| Crystal | Symmetry | Functional | Result | lab value |
|---|---|---|---|---|
| Y3C4Br2 | C2/m | r2SCAN+rVV10 | ρ 4.63 g/cm^3; E$_{hull}$ (compound itself excluded from the hull) 41 meV atom⁻¹; E$_{coh}$ 6.18 eV atom⁻¹; total density of states (TDOS) at E$_F$ 0.22 per eV per atom | - |
| YIrC | P4/mmm | LDA | ρ 10.25 g/cm^3; total density of states (TDOS) at E$_F$ 0.39 per eV per atom | - |
| NbON | I41md | r2SCAN+rVV10 | ρ 5.20 g/cm^3; E$_{hull}$ (compound itself excluded from the hull) 116 meV atom⁻¹; E$_{coh}$ 6.72 eV atom⁻¹ | - |
| Hf2TiSb3 | R-3m | r2SCAN+rVV10 | ρ 9.12 g/cm^3; E$_{hull}$ (compound itself excluded from the hull) 66 meV atom⁻¹; E$_{coh}$ 5.01 eV atom⁻¹; total density of states (TDOS) at E$_F$ 0.65 per eV per atom | - |
| CrO$_3$ (chromium(VI) oxide) | Cmcm | r2SCAN+rVV10 | ρ 2.93 g/cm^3; E$_{hull}$ (compound itself excluded from the hull) 69 meV atom⁻¹; E$_{coh}$ 4.71 eV atom⁻¹ | CrO3 (Ama2): density = 2.74 g/cm³, cohesive energy = 1733.6 kJ/mol (298.15 K, atomisation enthalpy at 298 K) |
| KBCN | Cc | r2SCAN+rVV10 | ρ 1.77 g/cm^3; E$_{hull}$ (compound itself excluded from the hull) 587 meV atom⁻¹; E$_{coh}$ 5.06 eV atom⁻¹ | - |
| Hg$_2$GeSe$_4$ | I$\bar{4}$ | r2SCAN+rVV10 | ρ 7.09 g/cm^3; E$_{hull}$ (compound itself excluded from the hull) -13 meV atom⁻¹; E$_{coh}$ 2.62 eV atom⁻¹ | density = 7.231 g/cm³ (low-temperature tetragonal, calculated from lattice parameters, X-ray) |
| SrPd$_3$B$_2$ | P6/mmm | r2SCAN | ρ 8.24 g/cm^3; E$_{hull}$ (compound itself excluded from the hull) 225 meV atom⁻¹; E$_{coh}$ 4.74 eV atom⁻¹; total density of states (TDOS) at E$_F$ 0.51 per eV per atom | - |
| Li$_2$Sn$_2$Ge | P4/mbm | r2SCAN | ρ 5.15 g/cm^3; E$_{hull}$ (compound itself excluded from the hull) 199 meV atom⁻¹; E$_{coh}$ 2.77 eV atom⁻¹; total density of states (TDOS) at E$_F$ 0.30 per eV per atom | - |
| Cs$_2$Ti$_3$O$_7$ | P2$_1$/c | r2SCAN+rVV10 | ρ 3.59 g/cm^3; E$_{coh}$ 6.01 eV atom⁻¹ | - |
| TlPb$_2$Bi | I4/mmm | r2SCAN+rVV10 | ρ 11.22 g/cm^3; E$_{hull}$ (compound itself excluded from the hull) 40 meV atom⁻¹; E$_{coh}$ 2.75 eV atom⁻¹; total density of states (TDOS) at E$_F$ 0.47 per eV per atom | - |
| Li$_2$CaZn$_2$As$_2$ | R$\bar{3}$m | r2SCAN | ρ 4.50 g/cm^3; E$_{coh}$ 2.72 eV atom⁻¹ | - |
| Li$_2$VO$_3$ | C2/m | r2SCAN+U | ρ 3.66 g/cm^3; E$_{hull}$ (compound itself excluded from the hull) 30 meV atom⁻¹ | - |
| TlGaBi | P6$_3$/mmc | r2SCAN | ρ 9.76 g/cm^3; E$_{coh}$ 2.30 eV atom⁻¹; total density of states (TDOS) at E$_F$ 0.419 per eV per atom | - |
| TlSeH | I4/m | r2SCAN | ρ 6.76 g/cm^3; E$_{hull}$ (compound itself excluded from the hull) 21 meV atom⁻¹; E$_{coh}$ 2.55 eV atom⁻¹ | - |
| CsClO$_3$ (caesium chlorate) | R3m | r2SCAN | ρ 3.66 g/cm^3; E$_{hull}$ (compound itself excluded from the hull) 90 meV atom⁻¹; E$_{coh}$ 2.93 eV atom⁻¹ | density = 3.57 g/cm³ |
| Sr2MgMoN4 | I-4 | r2SCAN | ρ 4.59 g/cm^3; E$_{hull}$ (compound itself excluded from the hull) 79 meV atom⁻¹; E$_{coh}$ 4.76 eV atom⁻¹ | - |
| SrPb$_2$Sn | P4/mmm | PBEsol | ρ 8.81 g/cm^3; total density of states (TDOS) at E$_F$ 0.22 per eV per atom | - |
| SrGa$_6$Al$_2$ | P4/mmm | r2SCAN+rVV10 | ρ 5.45 g/cm^3; E$_{coh}$ 3.22 eV atom⁻¹; total density of states (TDOS) at E$_F$ 0.371 per eV per atom | - |
| Cs$_2$BeGeSe$_4$ | Fddd | r2SCAN+rVV10 | ρ 4.31 g/cm^3; E$_{coh}$ 3.57 eV atom⁻¹ | - |
| LiN | Immm | r2SCAN+rVV10 | ρ 1.96 g/cm^3; E$_{hull}$ (compound itself excluded from the hull) 47 meV atom⁻¹; E$_{coh}$ 3.59 eV atom⁻¹; total density of states (TDOS) at E$_F$ 0.28 per eV per atom | - |
| LiTi$_2$In$_3$ | P4/mmm | r2SCAN | ρ 6.62 g/cm^3; E$_{hull}$ (compound itself excluded from the hull) 31 meV atom⁻¹; E$_{coh}$ 3.29 eV atom⁻¹; total density of states (TDOS) at E$_F$ 0.54 per eV per atom | - |
| MgZnGa | Pnma | r2SCAN | ρ 5.06 g/cm^3; E$_{coh}$ 2.14 eV atom⁻¹; total density of states (TDOS) at E$_F$ 0.245 per eV per atom | - |
| Li10Sc3TeBr17 | P2/m | r2SCAN | ρ 3.64 g/cm^3; E$_{hull}$ (compound itself excluded from the hull) 21 meV atom⁻¹; E$_{coh}$ 3.47 eV atom⁻¹ | - |
| HBO$_2$ (metaboric acid) | R3 | r2SCAN | ρ 2.46 g/cm^3; E$_{hull}$ (compound itself excluded from the hull) 32 meV atom⁻¹; E$_{coh}$ 5.53 eV atom⁻¹ | HBO2 (metaborite, cubic, P-43n): density = 2.47 g/cm³ |
| Li$_2$CaC$_6$P | R3m | r2SCAN+rVV10 | ρ 2.15 g/cm^3; E$_{hull}$ (compound itself excluded from the hull) 39 meV atom⁻¹; E$_{coh}$ 5.87 eV atom⁻¹; total density of states (TDOS) at E$_F$ 0.16 per eV per atom | - |
| alpha-zirconium(II) iodide | - | vdW-DF3-opt2 | ρ 6.07 g/cm^3; E$_{hull}$ (compound itself excluded from the hull) -70 meV atom⁻¹ | - |
| MgIn$_2$SnAs$_4$ | I$\bar{4}$2m | r2SCAN+rVV10 | ρ 5.03 g/cm^3; E$_{hull}$ (compound itself excluded from the hull) 0 meV atom⁻¹; E$_{coh}$ 3.23 eV atom⁻¹ | - |
| Cs2AgInCl6 double perovskite | Fm-3m | r2SCAN+rVV10 | ρ 4.11 g/cm^3; E$_{hull}$ (compound itself excluded from the hull) -22 meV atom⁻¹; E$_{coh}$ 3.28 eV atom⁻¹ | - |
| La4CTe4 | P-43m | r2SCAN+rVV10 | ρ 6.24 g/cm^3; E$_{hull}$ (compound itself excluded from the hull) 191 meV atom⁻¹; E$_{coh}$ 5.30 eV atom⁻¹; total density of states (TDOS) at E$_F$ 0.36 per eV per atom | - |
| HgBi2Po4 | R-3m | optB86b-vdW | ρ 9.93 g/cm^3; E$_{hull}$ (compound itself excluded from the hull) 20 meV atom⁻¹; total density of states (TDOS) at E$_F$ 0.20 per eV per atom | - |
| Ag$_3$Hg$_2$GaO$_2$ | P$\bar{3}$m1 | r2SCAN | ρ 10.92 g/cm^3; E$_{hull}$ (compound itself excluded from the hull) 37 meV atom⁻¹; E$_{coh}$ 2.93 eV atom⁻¹; total density of states (TDOS) at E$_F$ 0.18 per eV per atom | - |